r²SCAN gives an O atom (bonded to 1 Ga and 2 Zn; 2.82 Å from the defect) at an O vacancy holding two H (charge 0; as two H on metals; the missing O was bonded to 1 In, 1 Ga and 1 Zn; nearest metals Zn at 2.1 Å, In at 2.1 Å, Zn at 2.7 Å, Ga at 3.0 Å and Ga at 3.1 Å) in amorphous InGaZnO4 generated with a cooling rate of 3 K/ps (remark: such values missed their lab check; a learned potential made the glass) a ¹⁷O C_Q of 4.86 MHz and an asymmetry ηQ of the quadrupole coupling tensor of 0.29.

GGA-PBEsol predicts that O atoms randomly occupying interstitial sites in Cu [No. 225] (12.0 for every 100 atomic sites of the perfect crystal) has an RMS atomic displacement from lattice sites of 0.21 Å, a largest principal strain against the perfect crystal at equal volume (in any cell, uncertain by up to 2 points) of 1.4 % and a mean number of copper neighbours around an interstitial of 5.9.

r²SCAN with HSE06 band edges predicts that an interstitial Si atom in C-type Sc2O3 (remark: a lower state may be missing) has a zero-phonon energy for hole capture at a centre of charge 0 of 3.97 eV, a reorganisation energy λ for hole capture by a centre of charge 0 of 0.90 eV, a mean phonon energy ħω for hole capture at q = 0 of 71 meV, a lower bound on the Huang–Rhys factor S for hole capture in charge state 0 of 12.7, a classical hole capture barrier (q = 0) of 2.62 eV and a 300 K emission peak width (FWHM) for capture of a VBM hole by the 0 charge state of 0.63 eV.

ωB97M-V//ωB97X-D3(BJ) predicts that gaseous TeS⁺ (cation of: tellurium monosulfide) has a 2S+1 (ground state) of 2.